DFT results

1. hexagonal CrIr₅ [P6̄2m, #189]: DFT-r2SCAN electrons per atom (filled shells, Cr 3d) 5.0, band centre from the Fermi level (filled shells, Cr 3d) -2.47 eV, electrons per atom (filled shells, Ir 5d) 7.8, band centre from the Fermi level (filled shells, Ir 5d) -4.07 eV
2. monoclinic Ac₂Fe₂Ge₂N [C2/m, #12]: DFT-r2SCAN electrons per atom (filled shells, Ge 4s) 1.4, band centre from the Fermi level (filled shells, Ge 4s) -8.70 eV, electrons per atom (filled shells, Ge 4p) 3.0, band centre from the Fermi level (filled shells, Ge 4p) -2.44 eV, electrons per atom (filled shells, N 2p) 4.0, band centre from the Fermi level (filled shells, N 2p) -4.38 eV
3. monoclinic Ce₂AgBr₈ [C2/m, #12]: r2SCAN+rVV10 electrons per atom (filled shells, Ag 4d) 9.8, band centre from the Fermi level (filled shells, Ag 4d) -3.04 eV, electrons per atom (filled shells, Ce 5d) 1.7, electrons per atom (filled shells, Ce 4f) 1.1, band centre from the Fermi level (filled shells, Ce 4f) -0.51 eV, electrons per atom (filled shells, Br 4p) 5.3
4. triclinic C₁₂H₁₀CuN₄O₁₁ [P1̄, #2]: r2SCAN+rVV10 electrons per atom (filled shells, N 2p) 2.6, band centre from the valence band top (filled shells, N 2p) -6.28 eV, electrons per atom (filled shells, H 1s) 0.5, band centre from the valence band top (filled shells, H 1s) -6.59 eV
5. monoclinic AgSbTe [C2/m, #12]: r2SCAN+rVV10 electrons per atom (filled shells, Ag 4d) 9.8, band centre from the Fermi level (filled shells, Ag 4d) -4.93 eV, electrons per atom (filled shells, Sb 5s) 1.9, band centre from the Fermi level (filled shells, Sb 5s) -9.12 eV, electrons per atom (filled shells, Sb 5p) 3.2, band centre from the Fermi level (filled shells, Sb 5p) -3.24 eV
6. tetragonal Sc₂Mg₃Au₂Zn [P4̄m2, #115]: DFT-r2SCAN electrons per atom (filled shells, Sc 3d) 2.3, band centre from the Fermi level (filled shells, Sc 3d) -1.69 eV, electrons per atom (filled shells, Au 5d) 9.7, band centre from the Fermi level (filled shells, Au 5d) -5.03 eV, electrons per atom (filled shells, Zn 3d) 10, band centre from the Fermi level (filled shells, Zn 3d) -7.49 eV
7. Ca2NbNi3As4 [P-4m2]: DFT-r2SCAN electrons per atom (filled shells, Nb 4d) 4.6, band centre from the Fermi level (filled shells, Nb 4d) -2.53 eV, electrons per atom (filled shells, Ni 3d) 8.9, band centre from the Fermi level (filled shells, Ni 3d) -2.09 eV, electrons per atom (filled shells, As 4s) 1.7, band centre from the Fermi level (filled shells, As 4s) -11.86 eV
8. LaGaSe2 [P21/m]: r2SCAN+rVV10 electrons per atom (filled shells, La 5d) 1.9, electrons per atom (filled shells, La 4f) 0.2, band centre from the valence band top (filled shells, La 4f) -1.88 eV, electrons per atom (filled shells, Ga 4s) 1.4, band centre from the valence band top (filled shells, Ga 4s) -4.98 eV, electrons per atom (filled shells, Ga 4p) 1.5